We ran DFT-HSE06 on the Zr_i defect in diamond cubic silicon (space group #227) (+1 charge state, S = 3/2, nearly tetrahedral (Td) symmetry) and found that its total silicon spin population is 2.08 electrons and its total zirconium spin population is 0.93 electrons. When the band of the bend of OH bonded to Ru and Si (one mode per cell) at the reacting site after the step O-H* + Ru(EtCp)(dmpd) → O-Ru(EtCp)* + Hdmpd (dmpd = 2,4-dimethylpentadienyl) on hydroxylated α-cristobalite SiO2(101) (single silanols, 4.9 OH/nm²) (lateral cell size 1.6 nm²) is calculated with r²SCAN+rVV10 (remark: not checked against measurements; the product may have lower forms), the IIR per cell (E ⊥ surface) is 7.6 km/mol. When the reaction SiMe3(NMe2) → SiC4H12N* + CH3* (SiMe3(NMe2) = (dimethylamino)trimethylsilane) on bare amorphous Al2O3 surface (lateral cell area: 1.11 nm²) is calculated with r²SCAN+rVV10 (remark: one patch of a glass that a learned potential made), the dTS(Si–O) of the bond formed in the reaction is 1.93 Å, the dTS(Si–C) of the bond cleaved in the reaction is 1.98 Å and the lower limit of the transition-state imaginary frequency is 122 cm^-1. When an ordered monolayer of the carboxylic acid C12H24O2 (R-COOH → RCOO* + H*, R = undecyl, H* on a surface anion) on pristine (-111) facet of monoclinic-phase HfO2 (2.29 molecules/nm², 1 per cell) is calculated with rev-vdW-DF2 (remark: this kind of calculation missed its lab check), the SAM thickness (uncoated surface's top atom to molecules' top atom, H atoms excluded) is 7.6 Å. When the gas-phase reaction MoCpH(CO)3 → MoCpH(CO)2 + CO is calculated with a collision-limit estimate on PBE0-D3(BJ) (remark: not checked against measurements; a ground state's spin is unsure), the log10 k∞ (s⁻¹), upper bound, 200 °C is -7.7, the log10 k∞ (s⁻¹), upper bound, 300 °C is -3.3 and the log10 k∞ (s⁻¹), upper bound, 400 °C is -0.2. We ran LDA on rescaled PBEsol geometries on the [0001]-oriented step edge on the (10-10) face of Ru (ruthenium) (space group #194) ((2-1-10) vicinal slab, no reconstruction, step height 1 layer, terrace width 4.0 Å, short first interlayer spacing on the terrace, lowest-energy step-edge termination (PBEsol), minimum coordination number 7 at Ru) (remark: such dipoles came out smaller than the few measured ones) and found that its dipole moment per step-edge period μ_step (positive for a work function decrease) is 0.195 D. We ran ωB97X-D3(BJ) on the gas-phase conversion of SiHCl3 to SiCl3NHN(CH3)2 via protonolysis by (CH3)2NNH2 with release of H2 and found that its distance between the newly bonded Si and N atoms in the first product is 1.68 Å, its Si-N Mayer BO (bond formed, product 1) is 1.29, its Hirshfeld atomic charge of silicon in product 1 is 0.37 e, its r(H-H) for the newly formed bond in product 2 is 0.76 Å and its order of the new H–H bond in the second reaction product from Mayer analysis is 1.00. We ran HISS + one-dimensional multiphonon theory with HSE06 coupling on the Mn_Ga defect in InGaZnO4 (IGZO) (space group #10) (ordered cations, spin moment of 4 μB in the 0 charge state and 5 μB in the -1 charge state) (remark: such values missed their lab check badly, and real capture can be far faster) and found that its direct multiphonon electron capture cross-section at 300 K, charge state 0 is 1.4e-16 cm². When an Al DB with three N back bonds near the Si3N4/Al0.25Ga0.75N interfaces on the polar faces (0.7 Å into the Al0.25Ga0.75N from interface 1, the metal face, (0001), of Al0.25Ga0.75N against Si3N4, total charge 0, reaction: Al-H + H′2 → Al-H′ + HH′) is calculated with HSE06 + transition-state theory with a kT/h prefactor (remark: one path at one site in one model; more than one step, with one saddle converged; not checked against measurements), the order of magnitude, log10(k/s⁻¹), of the forward rate with zero-point vibrational energy correction at 125 °C is 2.0, the order of magnitude, log10(k/s⁻¹), of the forward rate with zero-point vibrational energy correction at 400 °C is 6.7, the common logarithm of the zero-point-corrected back-reaction rate in s⁻¹ at 125 °C is 2.0 and the common logarithm of the zero-point-corrected back-reaction rate in s⁻¹ at 400 °C is 6.7. We ran ωB97M-V/C-PCM//B3LYP-D4 with no outer waters and a literature proton hydration energy on the aqueous half-reaction [Fe(C2H5NO2)(OH)(H2O)4]²⁺ + e⁻ ⇌ [Fe(C2H4NO2)(H2O)4]⁺ + H2O (ligand, in any protonation state: glycinate) (remark: the same calculation in ωB97M-V/SMD missed its lab check) and found that its E°_red (vs. SHE) is 1.40 V. We ran r²SCAN with semicore states on an O atom (bonded to 2 In and 1 Zn at 1.95 to 2.10 Å) in amorphous mixed oxide of indium, gallium and zinc in the atomic proportions 1:1:4 (undefected host, quenched structure no. 2) (remark: such values missed their lab check; a learned potential made the glass) and found that its ¹⁷O C_Q is 4.01 MHz. When a surface O atom (bonded to Ga, and to Mo of the adsorbate; 0.1 Å below the adsorbate-free surface's top heavy atom) beside the adsorbed product of the step O-H* + MoO2Cl2 → O-MoO2Cl* + HCl on GaAs(110), with one OH on each top Ga and one H on each top As (coverage 0.74 per nm²) is calculated with r²SCAN on r²SCAN+rVV10 geometries (remark: the surface is metastable, as it has a lower form; the product may have lower forms), the atoms-in-molecules (AIM) charge on O in the ground state is -1.10 e and the Bader charge on O in the core-hole state, including the charge of the hole is -0.70 e. We ran DD-r²SCAN on a vacancy of Ga in wurtzite GaN (space group P63mc) (net spin 3 μB at charge 0 and 2 μB at charge -1) (remark: the spin is unsure; such values missed their lab check) and found that its vertical transition energy for radiative electron capture, initial charge state 0 is 1.44 eV, its vertical optical ionization energy, electron to the conduction band, initial charge state -1 is 2.51 eV, its photon energy of vertical emission on hole capture at charge -1, if radiative is 1.18 eV and its vertical excitation energy from the VBM to the defect level, initial charge state 0 is 2.25 eV. When an O atom (bonded to 4 In at 2.12 to 2.24 Å) in amorphous In-Ga-Zn oxide (In:Ga:Zn = 10:1:1) (defect-free, quenched sample 1) is calculated with DFT-r2SCAN (remark: such values missed their lab check; a learned potential made the glass), the ¹⁷O C_Q is -1.72 MHz and the electric-field-gradient (EFG) asymmetry η is 0.79. When the As_Si defect in β-silicon nitride (space group #176) (overall spin moment 1 μB when the defect charge is 0, 0 μB when it is -1, metastable arrangement when it is 0) is calculated with DFT-r2SCAN (remark: it has rearranged away from the named sites; one charge is never the lowest (negative U); this method missed its lab check), the acceptor ionization energy (-/0) is 1.16 eV and the trap depth Ec − Et (-/0) is 3.82 eV. When the Ru_Sc defect in ScAl7N8 (space group #8) (ordered alloy) is calculated with r²SCAN with HSE06 band edges (remark: less sure for a partly filled d or f shell; the host's gap may be too narrow), the trap level Et − Ev (2-/-) is 4.41 eV and the trap depth Ec − Et (2-/-) is 0.94 eV.